Simulation summary

an optimally tuned hybrid (PBE-based, with a spin-orbit correction) gives calcium metatantalate (Pnma) an offset of the lowest direct gap above the band gap, calculated with the optimally tuned hybrid of 0.00 eV. an optimally tuned hybrid (PBE-based, with a spin-orbit correction) gives LuMoO4 (P-1) an offset of the lowest direct gap above the band gap, calculated with the optimally tuned hybrid of 0.09 eV. an optimally tuned hybrid (PBE-based, with a spin-orbit correction) gives delafossite silver aluminum oxide (R-3m) an offset of the lowest direct gap above the band gap, calculated with the optimally tuned hybrid of 1.31 eV. an optimally tuned hybrid (PBE-based, with a spin-orbit correction) predicts that sulvanite-type Cu3VTe4 (P-43m) has an offset of the lowest direct gap above the band gap, calculated with the optimally tuned hybrid of 0.31 eV.